Computed values

ZnHgMgS3 [#44]; DFT-HSE06; calculated bandgap: 2.28 eV
Hf6C5O [#12], (010) surface plane, 14.6 Å film; SevenNet-0 (machine-learned potential); surface energy σ: 3.35 J/m2
Pd2InAl [P4/mmm], (110) surface, 13.0 Å film; MVS (remark: doubtful); work function: 4.62 eV
InCo2Nb2 [#127], (100) surface plane, 3.5 Å film; r2SCAN+rVV10; net magnetization: 0.69 μB/atom
AlTa3C2 [#194], Sc-for-Ta substitution (Sc_Ta) (3-fold site), 1 in 24; SOGGA11 (remark: doubtful: it includes the strain energy of another functional's geometry); substitution energy: -0.16 eV
TbB6 [Pm-3m], (111) surface, 7.1 Å film; DFT-HSE06 (remark: doubtful: the cells may be in different spin or electronic states, so their differences needn't come from the stated change); mean density of states in a window of roughly ±0.2 eV centred on E_F: 0.065 states/eV per atom; spin polarization ratio near the Fermi energy: -5.14 %; largest on-site spin moment: 6.020 Bohr magnetons
Bi4As2S3 [#164], Se-for-S substitution (Se_S) (3-fold site), 1 in 12; DFT (LDA) (remark: doubtful: it includes the strain energy of another functional's geometry); substitution energy: 0.11 eV
UN2 [Fm-3m]; DFT-HSE06; calculated smallest direct gap: 1.793 eV
GaInCu2Pd2Hf2 [#115], neutral vacancy on the Hf sublattice (V_Hf) (14-fold site), 32-atom cell, from the pure elements; r2SCAN+SOC (remark: doubtful: it includes the strain energy of another functional's geometry); defect formation enthalpy ΔH_f: 1.53 eV
Ti2Ag [I4/mmm], (101) surface, 8.4 Å film; DFT (LDA); work function: 3.28 eV
AgPdZr4 [#123]; SevenNet-l3i5 (machine-learned potential) (remark: without LO-TO splitting); highest-frequency Γ mode without LO–TO splitting: 184 1/cm
CuBaSi2P3 [#11], Sr-for-Ba substitution (Sr_Ba), 1 in 6; DFT-r2SCAN; cell parameter a: 4.534 Å; cell parameter along the b axis: 10.19 Å; unit-cell edge length c: 6.934 Å; average nearest-neighbor distance at the 9-coordinate dopant site: 3.358 Å; change in cell volume per atom: -1.077 %
PbCGe2Si6 [#8]; GFN1-xTB (tight binding); volume: 21.0 Å^3/atom
Ni4Ti3As4 [#121], neutral Ni on the Ti site (Ni_Ti) (site 2 of 2), 33-atom cell, from the pure elements; DFT-r2SCAN; defect formation enthalpy ΔH_f: 3.43 eV
Zr2TaWSi2 [Pmn21]; DFT-PBEsol; E_f: -0.77 eV/atom
Al4CuCo2Ru [#139], (100) surface plane, 3.9 Å film; PBEsol+SOC; largest on-site spin moment: 1.163 Bohr magnetons; largest absolute orbital contribution to an atom's magnetic moment: 0.128 Bohr magnetons
SnCu2In2 [#15], (001) surface plane, 8.6 Å film; DFT-PBEsol; mean density of states in a window of roughly ±0.2 eV centred on E_F: 0.447 states/eV per atom
Pb2AlZr5 [#140], (101) surface plane, 7.4 Å film; DFT-HSE06; calculated bandgap: 0.00 eV
Ru2BiPb3 [C2/m]; DFT-r2SCAN (remark: doubtful: the cell and its end members may not have kept one structure); energy of mixing ΔE_mix (reference states: RuBi2 and RuPb2, both in space group Pnnm): 56.71 meV/atom
Sr2P [#166], (11-20) surface plane, 8.8 Å film; r2SCAN+SOC; ionisation energy: 2.45 eV
wolframite-type NbInO4, Tl-for-In substitution (Tl_In), 1 in 4; DFT-r2SCAN; cell parameter a: 4.889 Å; cell parameter along the b axis: 5.824 Å; unit-cell edge length c: 5.173 Å; average nearest-neighbor distance at the 6-coordinate dopant site: 2.244 Å; change in cell volume per atom: 1.457 %
CrSbSe [#198]; DFT-HSE06; largest on-site spin moment: 3.270 Bohr magnetons
Cu2HgSnSe2Te2 [Fmm2], neutral Cu vacancy, 32-atom cell, from the pure elements; DFT-PBEsol; defect formation enthalpy ΔH_f: 0.31 eV
Mn3Ta2Ge [#166]; optB86b-vdW; mean density of states in a window of roughly ±0.4 eV centred on E_F: 0.981 states/eV per atom; spin polarization ratio near the Fermi energy: 44.04 %; largest on-site spin moment: 1.193 Bohr magnetons